Computed values

## Ga5InBAs7 (R3m), under uniaxial strain of -3% in the [0001] direction
HSE06 results
atomic volume: 22.0 Å3/atom